DFT results

Pd2Te3Se [C2/m] by r²SCAN+rVV10 → bandwidth of hyperbolic dispersion 0.00 eV, ⟨ε2^inter⟩ (800–2500 nm) 28